Relaxed structures from a DFT study of interstitial H near the interface of Al2SiO5 on GaN(0001)

They can include metastable forms and reference structures, such as a clean host or a free molecule. Learned potentials proposed many of the starting structures, and made any amorphous part.

A periodic cell (Al30Ga75H5N75O76Si15, charge +1), relaxed in r2SCAN:
276
Lattice="11.4785 0 0 -0.4415 11.47 0 0.5053 -0.5656 23.5528" pbc="T T T"
N 3.597 0.926 0.033
N 7.247 8.602 0.041
N 1.002 10.134 0.034
N 0.473 1.662 0.056
N 2.713 3.958 0.083
N 8.082 5.552 0.08
N 10.29 7.844 0.056
N 9.388 10.871 0.074
Ga 8.469 0.724 0.501
Ga 5.39 1.475 0.529
Ga 3.642 7.536 0.545
Ga 10.691 2.999 0.647
Ga 7.608 3.742 0.596
Ga 4.494 4.54 0.636
Ga 1.426 5.291 0.633
Ga 9.887 6.007 0.617
Ga 6.704 6.828 0.634
Ga 5.859 9.828 0.568
Ga 2.821 10.554 0.598
Ga 2.246 2.19 0.694
Ga 0.593 8.329 0.657
Ga 8.945 9.08 0.723
Ga -0.324 11.377 0.718
N 8.479 0.689 2.481
N 5.405 1.444 2.493
N 7.61 3.742 2.54
N 3.625 7.561 2.537
N 5.856 9.88 2.53
N 2.3 2.192 2.616
N 10.696 2.978 2.592
N 4.514 4.502 2.581
N 1.435 5.292 2.582
N 9.835 6.039 2.571
N 6.731 6.809 2.587
N 0.57 8.331 2.589
N 8.956 9.098 2.638
N 2.764 10.617 2.556
N -0.337 11.376 2.634
Ga 6.727 0.183 3.178
Ga 3.648 0.922 3.205
Ga 8.923 2.463 3.188
Ga 5.841 3.228 3.18
Ga 2.751 3.994 3.212
Ga 11.15 4.765 3.218
Ga 8.057 5.532 3.197
Ga 4.955 6.296 3.19
Ga 1.891 7.06 3.236
Ga 10.284 7.816 3.236
Ga 7.166 8.593 3.211
Ga 4.087 9.34 3.181
Ga 1.011 10.113 3.24
Ga 9.36 10.895 3.227
Ga 0.535 1.698 3.252
N 6.729 0.181 5.137
N 8.933 2.462 5.14
N 5.842 3.23 5.132
N 8.057 5.527 5.15
N 4.956 6.293 5.143
N 4.08 9.351 5.144
N 3.638 0.929 5.16
N 0.545 1.693 5.197
N 2.749 3.988 5.164
N 11.152 4.759 5.164
N 1.877 7.062 5.182
N 10.277 7.828 5.182
N 7.166 8.594 5.161
N 0.996 10.119 5.187
N 9.373 10.888 5.173
Ga 11.582 -0.092 5.833
Ga 8.492 0.687 5.798
Ga 5.4 1.452 5.782
Ga 2.317 2.206 5.815
Ga 10.697 2.977 5.792
Ga 7.608 3.738 5.772
Ga 4.518 4.511 5.776
Ga 1.438 5.273 5.802
Ga 9.828 6.037 5.785
Ga 6.718 6.802 5.776
Ga 3.65 7.57 5.801
Ga 0.564 8.341 5.832
Ga 8.934 9.097 5.801
Ga 5.837 9.864 5.793
Ga 2.763 10.616 5.822
N 8.505 0.685 7.748
N 5.388 1.46 7.729
N 10.705 2.977 7.742
N 7.61 3.735 7.725
N 4.51 4.512 7.728
N 9.839 6.039 7.729
N 6.712 6.798 7.726
N 3.651 7.565 7.746
N 5.832 9.866 7.747
N 11.574 -0.099 7.799
N 2.31 2.202 7.783
N 1.442 5.277 7.751
N 0.575 8.356 7.788
N 8.938 9.09 7.756
N 2.753 10.612 7.788
Ga 6.722 0.193 8.342
Ga 8.059 5.537 8.313
Ga 3.645 0.92 8.407
Ga 0.529 1.694 8.394
Ga 8.944 2.473 8.37
Ga 5.83 3.247 8.357
Ga 2.759 4.003 8.389
Ga 11.159 4.76 8.362
Ga 4.951 6.283 8.398
Ga 1.899 7.06 8.396
Ga 10.283 7.823 8.373
Ga 7.161 8.58 8.368
Ga 4.076 9.328 8.431
Ga 9.356 10.863 8.426
Ga 0.997 10.135 8.476
N 8.079 5.553 10.245
N 6.715 0.223 10.267
N 8.955 2.489 10.332
N 5.823 3.264 10.306
N 11.173 4.755 10.318
N 1.91 7.056 10.335
N 10.318 7.812 10.318
N 7.147 8.567 10.313
N 3.638 0.912 10.379
N 0.507 1.69 10.362
N 2.749 4.001 10.36
N 4.944 6.262 10.357
N 4.074 9.3 10.388
N 9.314 10.851 10.409
N 0.984 10.167 10.499
Ga 7.607 3.794 10.841
Ga 8.445 0.711 10.946
Ga 5.402 1.464 10.918
Ga 2.291 2.203 10.881
Ga 1.445 5.298 10.95
Ga 9.836 6.039 10.861
Ga 6.718 6.778 10.896
Ga 5.848 9.884 10.9
Ga 11.49 -0.067 11.048
Ga 10.703 3.003 10.973
Ga 4.51 4.509 11.025
Ga 0.594 8.32 10.956
Ga 8.914 9.015 11.013
Ga 3.656 7.524 11.12
Ga 2.82 10.593 11.118
H 9.006 8.64 12.493
O 5.976 10.344 12.616
O 7.589 3.829 12.695
O 9.787 5.669 12.718
O 6.794 6.379 12.691
O 8.338 1.08 12.819
O 5.441 1.817 12.781
O 2.234 2.096 12.75
O 0.994 8.184 12.781
O 11.082 0.374 12.903
O 11.102 3.162 12.887
O 4.181 4.191 12.9
O 1.202 5.47 12.856
O 3.601 7.085 12.912
O 3.288 10.464 12.896
Al 7.101 2.256 13.363
Al 0.611 1.778 13.512
Al 11.163 4.84 13.466
Al 8.18 5.433 13.5
Al 3.863 2.239 13.591
Al 2.139 6.712 13.766
Al 9.496 0.183 13.868
O 8.115 10.102 14.008
Si 6.429 10.084 14.1
Si 0.543 8.842 14.197
Al 6.332 7.051 14.282
Si 4.26 4.784 14.425
Si 2.854 10.817 14.389
O 10.48 8.908 14.461
O 1.311 10.236 14.452
O 8.108 7.057 14.603
O 5.919 8.655 14.645
O 3.453 0.916 14.671
Al 8.822 8.65 14.836
O 5.579 5.564 14.918
O 7.053 2.43 15.034
O 8.632 4.527 14.953
O 4.072 3.27 15.112
O 2.948 5.548 15.081
O 1.135 7.559 15.099
O 6.454 -0.27 15.167
O 0.772 1.723 15.189
O 11.159 5.248 15.24
O 9.697 0.768 15.447
O 3.525 10.282 15.854
Si 9.743 4.77 16.018
H 6.382 4.607 16.307
Al 11.547 6.772 16.44
O 8.613 9.242 16.414
Si 6.633 2.35 16.52
Al 1.029 0.804 16.565
Al 5.13 11.059 16.643
Al 3.55 2.413 16.703
O 5.261 1.52 16.815
O 10.091 3.373 16.826
O 1.768 3.521 16.925
Al 2.751 5.078 16.921
O 0.732 10.567 16.886
Al 9.493 1.39 16.992
O 6.528 3.963 17.042
O 9.697 6.125 16.955
O 2.65 0.984 17.305
O 1.443 6.192 17.411
O 11.129 8.151 17.433
Al 2.626 10.646 17.412
O 7.773 1.682 17.489
Al 11.706 3.246 17.664
O 3.992 3.93 17.668
O 3.881 6.646 17.666
O 6.7 6.723 17.703
O 6.511 10.162 17.746
Si 8.124 9.724 17.819
O 11.285 1.4 17.865
Si 0.361 9.428 17.998
O 9.339 -0.254 18.214
Al 8.431 6.75 18.228
O 1.998 9.067 18.218
O 4.189 10.815 18.221
Al 2.395 7.334 18.444
Si 5.309 6.921 18.503
Al 5.474 4.121 18.588
O 8.393 8.457 18.812
O 11.302 4.104 19.118
O 8.804 5.295 19.246
O 4.993 8.325 19.249
Al 5.435 10.085 19.22
O 11.201 10.211 19.221
Al 10.715 0.171 19.255
Al 7.496 1.755 19.389
O 6.148 2.786 19.359
O 9.145 2.536 19.453
O 5.346 5.609 19.536
Si 9.758 4.087 19.646
O 7.117 0.092 19.978
O 2.082 6.948 20.045
O 10.671 0.917 20.906
O 5.355 10.026 21.078
O 1.739 -0.375 21.292
O 7.613 2.04 21.328
O 1.441 2.56 21.302
O 10.133 3.82 21.273
O 2.355 4.715 21.307
O 9.4 7.286 21.284
O 6.36 7.491 21.34
O 8.048 9.842 21.344
O 4.67 2.609 21.405
O 0.244 8.638 21.44
O 2.936 9.051 21.351
Al 9.418 2.158 21.528
O 6.667 4.465 21.46
Al 5.66 5.881 21.515
O 0.309 6.017 21.471
Si 2.421 6.347 21.496
O 4.053 6.69 21.508
Al 4.609 8.445 21.546
Si 6.765 10.79 21.48
Al 0.479 4.223 21.583
Si 6.249 2.947 21.722
Al 7.941 8.125 21.693
Al 0.831 0.989 21.753
Al 3.083 3.193 21.789
Si 1.525 9.591 21.811
Si 10.885 7.307 21.853
H 4.061 0.353 22.565
H 8.558 4.995 22.612
H 9.898 10.228 22.608
N 7.187 -0.334 23.25
N 9.46 1.937 23.423
N 2.322 6.517 23.373
N 6.325 2.705 23.5
N 11.7 4.164 23.513
N 5.483 5.713 23.532
N 4.638 8.74 23.498

A periodic cell (Al30Ga75H5N75O76Si15, charge +1), relaxed in r2SCAN:
276
Lattice="11.4785 0 0 -0.4415 11.47 0 0.5053 -0.5656 23.5528" pbc="T T T"
N 3.588 0.882 0.018
N 0.472 1.626 0.038
N 2.712 3.917 0.041
N 10.279 7.806 0.046
N 7.23 8.59 0.036
N 0.984 10.094 0.031
N 8.079 5.518 0.061
N 9.374 10.84 0.072
Ga 8.444 0.668 0.534
Ga 5.38 1.469 0.492
Ga 4.528 4.465 0.539
Ga 3.643 7.476 0.542
Ga 7.561 3.713 0.562
Ga 1.412 5.24 0.587
Ga 9.884 5.964 0.586
Ga 6.706 6.802 0.611
Ga 0.579 8.289 0.641
Ga 5.833 9.796 0.569
Ga 2.811 10.511 0.584
Ga 2.248 2.157 0.668
Ga 10.704 2.966 0.658
Ga 8.938 9.044 0.711
Ga -0.334 11.346 0.71
N 8.47 0.665 2.501
N 5.398 1.434 2.474
N 7.597 3.728 2.522
N 4.519 4.476 2.523
N 1.43 5.272 2.548
N 3.621 7.534 2.53
N 5.845 9.866 2.531
N 2.759 10.6 2.548
N 2.296 2.175 2.597
N 10.698 2.962 2.597
N 9.833 6.019 2.553
N 6.729 6.798 2.57
N 0.566 8.312 2.577
N 8.951 9.083 2.631
N -0.343 11.362 2.629
Ga 6.711 0.173 3.175
Ga 3.646 0.909 3.187
Ga 0.537 1.684 3.246
Ga 8.914 2.455 3.172
Ga 5.833 3.216 3.164
Ga 2.757 3.983 3.172
Ga 11.15 4.754 3.206
Ga 8.053 5.518 3.175
Ga 4.955 6.267 3.159
Ga 1.886 7.038 3.218
Ga 10.278 7.799 3.221
Ga 7.16 8.582 3.199
Ga 4.079 9.321 3.172
Ga 1.007 10.097 3.227
Ga 9.356 10.878 3.228
N 6.725 0.189 5.137
N 8.931 2.473 5.133
N 5.84 3.237 5.126
N 2.751 3.996 5.14
N 8.056 5.537 5.139
N 4.957 6.296 5.124
N 4.08 9.355 5.14
N 3.639 0.936 5.152
N 0.547 1.701 5.194
N 11.153 4.768 5.156
N 1.877 7.066 5.17
N 10.274 7.837 5.174
N 7.164 8.603 5.155
N 0.996 10.126 5.18
N 9.372 10.897 5.175
Ga 11.583 -0.082 5.825
Ga 8.489 0.699 5.792
Ga 5.399 1.462 5.777
Ga 2.32 2.219 5.801
Ga 10.697 2.988 5.781
Ga 7.607 3.751 5.759
Ga 4.516 4.521 5.762
Ga 1.442 5.279 5.788
Ga 9.827 6.047 5.772
Ga 6.715 6.815 5.764
Ga 3.651 7.574 5.789
Ga 0.564 8.347 5.819
Ga 8.93 9.107 5.795
Ga 5.837 9.874 5.787
Ga 2.764 10.623 5.813
N 8.505 0.72 7.75
N 5.393 1.486 7.732
N 10.709 3.009 7.739
N 7.613 3.772 7.721
N 4.512 4.545 7.72
N 1.447 5.305 7.743
N 9.841 6.071 7.722
N 6.711 6.841 7.724
N 3.657 7.595 7.743
N 5.838 9.899 7.747
N 11.578 -0.065 7.796
N 2.315 2.233 7.778
N 0.576 8.384 7.78
N 8.935 9.127 7.756
N 2.76 10.637 7.786
Ga 6.728 0.22 8.349
Ga 5.831 3.282 8.34
Ga 8.058 5.581 8.3
Ga 3.646 0.948 8.397
Ga 0.533 1.729 8.389
Ga 8.947 2.51 8.363
Ga 2.764 4.036 8.384
Ga 11.163 4.795 8.354
Ga 4.956 6.315 8.399
Ga 1.903 7.091 8.387
Ga 10.28 7.861 8.36
Ga 7.162 8.622 8.382
Ga 4.09 9.357 8.43
Ga 9.361 10.903 8.423
Ga 0.999 10.167 8.463
N 8.075 5.629 10.236
N 6.728 0.267 10.289
N 8.96 2.554 10.337
N 5.83 3.316 10.29
N 11.179 4.815 10.318
N 1.915 7.109 10.33
N 10.307 7.875 10.303
N 7.152 8.643 10.34
N 3.643 0.954 10.377
N 0.514 1.747 10.367
N 2.758 4.052 10.362
N 4.953 6.311 10.368
N 4.104 9.349 10.395
N 9.326 10.922 10.411
N 0.986 10.221 10.488
Ga 7.61 3.871 10.807
Ga 9.838 6.104 10.844
Ga 5.409 1.519 10.892
Ga 2.302 2.253 10.876
Ga 6.719 6.851 10.91
Ga 0.585 8.373 10.937
Ga 8.46 0.777 10.955
Ga 10.714 3.066 10.975
Ga 4.519 4.556 11.03
Ga 1.454 5.354 10.954
Ga 8.93 9.085 11.026
Ga 5.858 9.953 10.961
Ga 11.5 -0.007 11.054
Ga 3.656 7.577 11.123
Ga 2.821 10.627 11.097
H 9.057 8.815 12.527
O 7.558 3.978 12.664
O 9.793 5.781 12.705
O 6.845 6.584 12.728
O 0.92 8.238 12.746
O 6.04 10.451 12.713
O 8.348 1.188 12.839
O 5.47 1.868 12.751
O 2.258 2.156 12.751
O 11.096 0.475 12.93
O 11.117 3.249 12.896
O 4.224 4.233 12.913
O 1.232 5.517 12.871
O 3.618 7.176 12.923
O 3.321 10.403 12.865
Al 7.111 2.407 13.307
Al 0.644 1.875 13.518
Al 11.156 4.94 13.46
Al 8.188 5.563 13.505
Al 3.892 2.266 13.576
Al 2.229 6.68 13.818
Al 9.547 0.38 13.928
O 8.224 10.241 14.117
Si 0.574 8.856 14.187
Si 6.573 10.199 14.162
Si 2.874 10.798 14.341
Al 6.354 7.182 14.355
O 1.324 10.269 14.424
Si 4.347 4.781 14.457
O 3.534 0.884 14.601
O 10.537 8.875 14.588
O 8.123 7.173 14.688
O 6.001 8.835 14.799
O 8.707 4.563 14.873
O 5.617 5.659 14.882
O 6.946 2.498 14.995
Al 8.885 8.736 15.001
O 4.132 3.248 15.102
O 3.021 5.535 15.111
O 1.255 7.606 15.08
O 0.8 1.764 15.194
O 11.153 5.4 15.226
O 6.611 -0.143 15.381
O 9.593 1.051 15.495
O 3.54 10.219 15.82
Si 9.734 4.887 16.006
Si 6.698 1.451 16.11
Al 0.162 6.814 16.39
H 6.784 4.535 16.458
O 8.643 9.44 16.528
Al 1.031 0.836 16.572
Al 3.687 2.38 16.723
Al 5.068 10.732 16.746
O 5.244 1.276 16.795
O 10.233 3.517 16.784
O 0.726 10.579 16.856
Al 9.496 1.821 17.035
O 1.9 3.53 17.017
Al 2.883 5.078 16.985
O 9.612 6.171 16.974
O 2.677 0.974 17.264
O 7.017 4.123 17.297
O 7.728 1.432 17.367
O 1.47 6.169 17.395
O 11.121 8.15 17.373
Al 2.563 10.629 17.386
O 4.217 3.888 17.614
Al 0.337 3.302 17.702
O 3.86 6.597 17.736
O 6.645 6.837 17.718
O 11.286 1.428 17.844
O 6.427 10.01 17.827
Si 0.328 9.427 17.963
Si 8.097 9.691 17.983
O 1.953 9.036 18.193
Al 8.367 6.667 18.261
O 4.09 10.661 18.259
Al 5.759 4.08 18.501
Al 2.363 7.315 18.481
O 9.159 -0.338 18.578
Si 5.292 6.879 18.573
O 8.395 8.363 18.862
O 9.169 2.509 19.006
O 11.338 4.071 19.179
O 11.189 10.235 19.172
Al 10.668 0.175 19.258
Al 7.567 1.59 19.265
O 8.833 5.265 19.298
Al 5.336 10.03 19.324
O 4.893 8.256 19.359
O 6.293 2.772 19.542
O 5.421 5.534 19.537
Si 9.738 3.997 19.58
O 6.876 0.06 19.983
O 2.024 6.901 20.072
O 10.675 0.892 20.919
O 7.77 1.93 21.21
O 1.448 2.504 21.248
O 10.064 3.635 21.191
O 5.289 9.967 21.165
O 1.746 -0.44 21.278
O 4.653 2.629 21.324
O 2.299 4.681 21.287
O 9.354 7.306 21.295
O 6.349 7.45 21.345
O 7.979 9.856 21.305
Si 6.298 2.894 21.412
O 11.63 5.926 21.422
O 0.222 8.585 21.427
O 2.909 8.943 21.375
Al 0.435 4.167 21.485
O 6.763 4.431 21.454
Al 5.705 5.809 21.491
Si 2.453 6.3 21.496
O 4.072 6.591 21.481
Al 4.599 8.354 21.546
Si 6.689 10.782 21.496
Al 0.857 0.941 21.733
Al 9.46 2.034 21.683
Al 3.073 3.167 21.74
Al 7.907 8.137 21.683
Si 10.842 7.259 21.833
Si 1.506 9.524 21.809
H 4.048 0.309 22.55
H 8.533 4.957 22.593
H 9.879 10.207 22.605
N 7.166 -0.369 23.264
N 2.308 6.474 23.346
N 6.345 2.637 23.351
N 9.458 1.882 23.514
N 11.68 4.109 23.461
N 5.492 5.669 23.508
N 4.619 8.678 23.507

A periodic cell (Al30Ga75H5N75O76Si15, charge -1), relaxed in r2SCAN:
276
Lattice="11.4785 0 0 -0.4415 11.47 0 0.5053 -0.5656 23.5528" pbc="T T T"
N 3.586 0.913 0.033
N 0.995 10.125 0.043
N 0.468 1.653 0.066
N 2.693 3.955 0.084
N 8.072 5.543 0.085
N 10.28 7.836 0.067
N 7.233 8.591 0.052
N 9.381 10.86 0.082
Ga 8.456 0.712 0.508
Ga 5.385 1.481 0.502
Ga 3.635 7.519 0.538
Ga 10.685 2.998 0.65
Ga 7.568 3.723 0.554
Ga 4.504 4.504 0.588
Ga 1.413 5.286 0.631
Ga 9.876 5.992 0.613
Ga 6.688 6.811 0.629
Ga 5.844 9.82 0.568
Ga 2.819 10.542 0.592
Ga 2.243 2.186 0.693
Ga 0.584 8.321 0.662
Ga 8.934 9.069 0.727
Ga -0.33 11.369 0.723
N 8.472 0.685 2.486
N 5.397 1.444 2.482
N 7.598 3.741 2.519
N 3.616 7.558 2.535
N 5.847 9.878 2.531
N 2.293 2.192 2.616
N 10.692 2.98 2.595
N 4.507 4.498 2.557
N 1.428 5.294 2.583
N 9.826 6.038 2.571
N 6.72 6.808 2.584
N 0.563 8.331 2.594
N 8.948 9.097 2.64
N 2.759 10.615 2.554
N -0.343 11.377 2.638
Ga 6.715 0.185 3.175
Ga 3.644 0.923 3.199
Ga 8.912 2.471 3.178
Ga 5.833 3.231 3.167
Ga 2.75 3.998 3.205
Ga 11.144 4.768 3.221
Ga 8.045 5.527 3.189
Ga 4.946 6.288 3.183
Ga 1.886 7.06 3.241
Ga 10.275 7.814 3.24
Ga 7.156 8.59 3.21
Ga 4.08 9.337 3.182
Ga 1.007 10.114 3.244
Ga 9.353 10.894 3.229
Ga 0.529 1.701 3.257
N 6.723 0.193 5.132
N 8.928 2.48 5.13
N 5.835 3.247 5.12
N 8.048 5.538 5.143
N 4.95 6.302 5.139
N 4.074 9.359 5.141
N 3.63 0.939 5.153
N 0.54 1.706 5.2
N 2.745 3.999 5.161
N 11.147 4.771 5.163
N 1.873 7.07 5.185
N 10.27 7.838 5.184
N 7.161 8.602 5.157
N 0.994 10.13 5.189
N 9.371 10.896 5.169
Ga 11.577 -0.08 5.838
Ga 8.494 0.704 5.787
Ga 5.391 1.474 5.772
Ga 2.315 2.22 5.823
Ga 10.69 2.992 5.8
Ga 7.599 3.752 5.776
Ga 4.513 4.524 5.787
Ga 1.432 5.281 5.811
Ga 9.818 6.044 5.789
Ga 6.711 6.813 5.787
Ga 3.648 7.579 5.812
Ga 0.559 8.35 5.838
Ga 8.925 9.109 5.809
Ga 5.833 9.873 5.791
Ga 2.763 10.628 5.829
N 8.519 0.713 7.723
N 5.377 1.497 7.707
N 10.701 3.003 7.745
N 7.601 3.76 7.723
N 4.505 4.539 7.735
N 9.829 6.052 7.724
N 6.706 6.826 7.733
N 5.832 9.887 7.735
N 11.571 -0.077 7.798
N 2.31 2.223 7.789
N 1.434 5.294 7.755
N 3.651 7.588 7.754
N 0.571 8.375 7.785
N 8.928 9.112 7.758
N 2.76 10.633 7.79
Ga 6.726 0.23 8.294
Ga 8.048 5.561 8.34
Ga 3.653 0.942 8.42
Ga 0.524 1.719 8.403
Ga 8.935 2.5 8.384
Ga 5.825 3.275 8.379
Ga 2.756 4.029 8.411
Ga 11.149 4.785 8.389
Ga 4.95 6.306 8.434
Ga 1.897 7.077 8.407
Ga 10.272 7.836 8.371
Ga 7.152 8.606 8.4
Ga 4.087 9.35 8.45
Ga 9.351 10.887 8.438
Ga 0.999 10.159 8.474
N 6.73 0.292 10.172
N 8.947 2.528 10.331
N 5.817 3.303 10.319
N 11.16 4.787 10.341
N 8.061 5.594 10.254
N 1.905 7.081 10.333
N 10.302 7.825 10.294
N 7.137 8.618 10.343
N 3.656 0.938 10.39
N 0.507 1.72 10.362
N 2.742 4.034 10.375
N 4.936 6.295 10.38
N 4.096 9.33 10.405
N 9.316 10.879 10.418
N 0.991 10.198 10.476
Ga 5.437 1.488 10.937
Ga 2.297 2.229 10.886
Ga 7.599 3.842 10.889
Ga 9.806 6.066 10.909
Ga 0.573 8.347 10.926
Ga 5.86 9.964 10.94
Ga 8.43 0.741 10.965
Ga 10.692 3.026 10.993
Ga 1.433 5.332 10.988
Ga 6.706 6.83 10.993
Ga 8.919 9.034 11.025
Ga 11.5 -0.041 11.051
Ga 4.509 4.542 11.079
Ga 2.824 10.611 11.122
Ga 3.648 7.552 11.155
H 9.079 8.59 12.481
O 6.118 10.92 12.467
O 2.249 2.067 12.744
O 7.597 3.829 12.729
O 6.757 6.314 12.71
O 0.89 8.226 12.715
O 8.479 1.193 12.816
O 5.478 1.875 12.795
O 9.728 5.69 12.754
O 11.15 0.377 12.908
O 11.104 3.165 12.899
O 4.105 4.141 12.921
O 1.161 5.456 12.891
O 3.527 7.051 12.909
O 3.336 10.403 12.885
Al 7.156 2.267 13.401
Al 0.641 1.795 13.522
Al 11.093 4.849 13.494
O 6.024 8.661 13.479
Al 3.878 2.211 13.584
Al 8.071 5.482 13.597
Si 6.492 10.138 13.804
Al 9.563 0.224 13.866
Al 2.195 6.557 13.865
O 8.19 10.15 13.885
Si 0.547 8.796 14.169
Al 6.171 7.173 14.414
Si 2.882 10.754 14.378
Si 4.346 4.698 14.46
O 10.5 8.846 14.527
O 1.345 10.171 14.453
O 3.497 0.855 14.639
O 8.032 7.108 14.642
O 5.683 5.442 14.782
Al 8.809 8.668 14.786
O 8.678 4.505 14.955
O 7.207 2.229 15.085
O 4.146 3.175 15.128
O 3.011 5.443 15.137
O 1.165 7.502 15.054
O 6.035 10.884 15.132
O 0.842 1.739 15.191
O 11.155 5.24 15.272
O 9.799 0.743 15.467
H 5.467 7.817 15.747
O 3.541 10.23 15.844
Si 9.739 4.751 16.062
O 8.586 9.323 16.343
Al 0.085 6.755 16.417
Al 1.111 0.883 16.603
Si 6.737 2.34 16.566
Al 5.199 10.916 16.62
Al 3.785 2.287 16.699
O 5.394 1.382 16.805
O 10.086 3.373 16.911
O 0.777 10.621 16.904
Al 9.535 1.32 17.017
O 1.685 3.543 17.029
Al 2.763 4.985 16.991
O 9.709 6.102 17.003
O 6.6 3.793 17.198
O 2.748 0.978 17.305
O 1.45 6.182 17.404
O 11.152 8.175 17.356
Al 2.663 10.618 17.386
O 7.834 1.567 17.557
O 4.016 3.786 17.717
O 3.869 6.521 17.742
Al 11.672 3.261 17.782
O 6.73 6.674 17.836
Si 8.165 9.688 17.797
O 6.547 10.096 17.784
O 11.319 1.393 17.918
Si 0.396 9.427 17.956
O 9.397 -0.306 18.234
O 2.022 9.033 18.177
O 4.219 10.732 18.206
Al 8.446 6.704 18.251
Al 2.401 7.299 18.441
Si 5.307 6.836 18.539
Al 5.561 4.03 18.574
O 8.488 8.427 18.767
Al 5.446 10.011 19.22
O 11.261 10.169 19.222
Al 10.766 0.122 19.267
O 11.311 4.086 19.276
O 8.82 5.293 19.319
O 4.961 8.251 19.289
Al 7.547 1.691 19.396
O 9.159 2.525 19.508
O 6.209 2.783 19.643
O 5.337 5.508 19.575
Si 9.734 4.074 19.729
O 7.101 0.047 19.97
O 2.053 6.955 20.055
O 10.682 0.873 20.922
O 5.356 9.989 21.082
O 1.751 -0.384 21.308
O 1.416 2.547 21.306
O 2.319 4.71 21.3
O 9.386 7.29 21.302
O 6.357 7.455 21.346
O 8.039 9.822 21.348
O 7.649 1.927 21.368
O 4.607 2.598 21.417
O 10.083 3.8 21.355
O 2.929 9.027 21.365
Si 6.24 2.907 21.517
Al 0.448 4.214 21.54
O 6.712 4.447 21.51
Al 5.663 5.833 21.492
O 0.272 6.01 21.474
Si 2.413 6.338 21.492
O 4.047 6.655 21.507
Al 4.607 8.405 21.523
O 0.229 8.637 21.461
Si 6.757 10.777 21.48
Al 9.422 2.112 21.552
Al 7.923 8.109 21.709
Al 0.831 0.974 21.766
Al 3.045 3.193 21.791
Si 1.521 9.577 21.819
Si 10.871 7.304 21.863
H 4.042 0.351 22.565
H 8.54 4.985 22.618
H 9.889 10.217 22.616
N 7.177 -0.362 23.257
N 9.462 1.915 23.446
N 6.31 2.677 23.428
N 2.31 6.511 23.37
N 11.693 4.158 23.508
N 5.471 5.698 23.527
N 4.629 8.721 23.493
